Simulation summary

With RPBE//rev-vdW-DF2, we obtain for CH$_3$NH$_2$ adsorbed on the Si-terminated Mo$_5$Si$_3$(110) surface (remark: the same calculation in rev-vdW-DF2 missed its lab check) a ΔE$_{ads}$ (negative for stable adsorption) of -0.41 eV and a ΔE$_f$ (vs. CH$_4$(g), NH$_3$(g), H$_2$(g)) of 0.75 eV.